Calculated properties

Crystal	Functional	Heat of formation [eV atom⁻¹]
wurtsalt ZnZrN2	r2SCAN+rVV10	-1.18